First-principles data

Formula; System; Functional; Remark; Projection of the CBM state onto I [%]; Difference in conduction band edge energy between spin channels (minority minus majority) [eV]
iodine-doped 2H-MoTe₂ (P63/mmc) at a doping level of 2.6×10²⁰ atoms/cm³ (1% Te-site substitution); bulk layered crystal, periodic array of neutral dopants, at the undoped r2SCAN+rVV10 lattice, no spin-orbit coupling; TASK on r2SCAN+rVV10 geometries; not checked against measurements; 0.8; 0.019